compound; space group; system; theory; remark; result
the aqueous equilibrium [Pb(NH3)4(H2O)]²⁺ + NH3 ⇌ [Pb(NH3)5]²⁺ + H2O; -; -; r2SCAN-D4/SMD//B3LYP-D4 with no outer waters; "the same calculation in ωB97M-V/SMD missed its lab check; the method's mean absolute error on like measurements is 8.8 log units"; decadic logarithm of the complexation constant at 25 °C 0.1
α-cristobalite SiO2(101) with 4.9 single silanols per nm²; -; gain peak (mostly the O-H stretch of weakly hydrogen-bonded OH bonded to Si) in the infrared difference spectrum (after less before, reacting groups only, field normal to the surface, 20 cm-1 line width) of the step O-H* + SiMe2(NMe2)2 → O-SiMe(NMe2)2* + CH4, 1.6 nm² cell; r2SCAN+rVV10; "such values missed their lab check in r2SCAN+rVV10; the product may have lower forms"; ω_harm 3733 cm^-1
amorphous HfO2 surface bearing 6.7 OH groups per nm²; -; "reaction O-H* + HfCp2Me2 → O-Hf(C5H5)Me2* + CpH (HfCp2Me2 = bis(cyclopentadienyl)dimethylhafnium) at a full inhibitor layer of aniline (bound by aniline + OH* → C6H6N* + H2O; 4.2 per nm²), less one molecule per cell,, cell footprint 1.19 nm²"; rev-vdW-DF2//r2SCAN+rVV10; "not checked against measurements; a surface atom is drawn up, over an unknown barrier; an unconfirmed saddle; one patch of a glass that a learned potential made"; "apparent activation energy relative to the separated reactants 1.98 eV; activation energy from the adsorbed state 2.66 eV; shift of the transition-state energy by the inhibitor, inhibited less uninhibited surface, each at its best site 1.76 eV"
gas-phase reaction Mo(MeCp)(CO)2(NO) → Mo(MeCp)(CO)(NO) + CO; -; -; CCSD(T)//PBE0-D3(BJ); -; BDE_298 202.9 kJ mol⁻¹
amorphous Al2O3 surface bearing 7.2 OH groups per nm²; -; "reaction O-H* + Mo(PhEt)2 → O-Mo(PhEt)(PhEt·H)* (Mo(PhEt)2 = bis(ethylbenzene)molybdenum) at a full inhibitor layer of (dimethylamino)trimethylsilane (bound by SiMe3(NMe2) + H* → SiC3H9* + C2H7N; 2.7 per nm²), cell footprint 1.11 nm²"; r2SCAN+rVV10; "not checked against measurements; a spectator ligand has slipped on or left its metal; crowded by its periodic images; one patch of a glass that a learned potential made; the slab has a lower form"; activation energy from the adsorbed state 4.33 eV
diamond-cubic Ge; -; substitutional Cu dopant, total magnetic moment 1 μB for q = 0 and 2 μB for q = -1; r2SCAN; "the spin is unsure; depends on the cell's size; the carrier changes its orbital on the way; from an extrapolated curve; such barriers missed their lab check, and real ones can be far lower"; E_b,n (classical, CC diagram, q = 0 before capture) 0.70 eV
two-step (AB) thermal ALD of Mo on single-crystal Mo(110), A = Mo(CO)6, B = CH3CH2OH; -; doses: 10 Pa for 2 s then 100 Pa for 10 s, with 5 s purges; a mean-field microkinetic model on RPBE//rev-vdW-DF2 (worse than guessing on published processes); "this model missed its lab check; the model has no sink for the precursor's carbon, so any that stays limits growth; saturation is unsure, as dense layers rebuild the surface; unlimited, CVD-like growth from an endless supply of gas, with solid Mo2C favoured"; "net Mo GPC at 300 °C 950 atoms/nm²; net Mo GPC at 400 °C 47 atoms/nm²"
non-crystalline InGaZnO4 formed by cooling at 270 kelvin per picosecond; -; "Zn atom (bonded to 4 O; 3.92 Å from the defect) at interstitial H (charge -1; as H on metal; nearest metals Zn at 1.6 Å, In at 1.9 Å, Zn at 2.9 Å, In at 3.1 Å and Ga at 3.2 Å)"; r2SCAN; "not checked against measurements; a learned potential made the glass; usually not the lowest form at this charge; without the cell's charged background, about 0.2 eV higher per unit of positive charge; with the core hole its sign may differ"; "Zn 1s binding energy shift in the initial-state approximation, relative to the Zn mean in the pristine film 0.09 eV; defect-induced initial-state shift in the Zn 1s binding energy of the same atom -0.10 eV"
H2SO4-mediated Ga–O bond scission in the Ga2O3 model cluster Ga(OH)2(H2O)-OGa(OH)2(H2O) in water; -; 3 additional explicit water molecules, 1 M preassociated etchant, incoming ligand binds to the metal first; ωB97M-V/SMD//B3LYP-D4; "this method missed its lab check; includes the metal's uptake of water; the metal may hold too few waters; forms with a further bridge, which can be much lower, were left out"; "electronic energy ΔE of the prereaction complex referenced to the free reactants -137.9 kJ mol⁻¹; electronic energy of TS1 (Ga–O bond formation) relative to the isolated reactants -117.8 kJ mol⁻¹; electronic energy of the pre-cleavage intermediate bearing a new non-water ligand on the metal, referenced to the free reactants -160.5 kJ mol⁻¹; ΔE(TS2, Ga–O cleavage) relative to separated reactants -108.4 kJ mol⁻¹; ΔE_elec of the product complex vs. separated reactants -135.1 kJ mol⁻¹"
beta-Si3N4; P63/m; interstitial Si, net spin 1 μB at charge +1 and 0 μB at charge 0; HSE06; "the spin is unsure; such values missed their lab check"; "luminescence band width at 0 K for capture of an electron by the defect with charge +1 0.41 eV; emission bandwidth at 0 K for hole capture by a center of charge 0 0.51 eV"
trigonal Ni2Al3; P-3m1; at stoichiometry; PBEsol + transition-state theory with r2SCAN vibrations; "the same calculation in r2SCAN missed its lab check on diffusion in compounds; leaves out a mechanism that could be faster; a lower path may exist"; "E_a of Ni net-transport diffusivity (not tracer) at 300 °C, ∥ c 3.33 eV; log₁₀ of the c-axis Ni diffusivity for net mass transport (not the tracer diffusivity) in cm²/s at 100 °C -45.5; log₁₀ of the c-axis Ni diffusivity for net mass transport (not the tracer diffusivity) in cm²/s at 300 °C -29.8; log₁₀ of the c-axis Ni diffusivity for net mass transport (not the tracer diffusivity) in cm²/s at 400 °C -25.4"
zinc-blende SiGe; F-43m; vacancy of Ge, an ordered alloy, net spin 1 μB at charge -1 and 2 μB at charge -2; r2SCAN; "the same atoms are lower as another defect; the spin is unsure; the carrier changes its orbital on the way; from an extrapolated curve; such barriers missed their lab check, and real ones can be far lower"; classical h⁺ capture barrier (CCD curve crossing, q_initial = -2) 0.54 eV